Simulation summary

According to vdW-DF2, TiHfPtSe6 (space group P312) has a formation enthalpy of -0.89 eV per atom. According to PET-OMat-S (machine-learned potential), MnHfBr6 (space group R-3) has a modulus of rigidity (Hill average) of 14.52 GPa, a Hill Young's modulus EH of 34.35 GPa, a c11 of 31.85 GPa, a c12 of 4.05 GPa, a c13 of 12.47 GPa and a c33 of 48.20 GPa.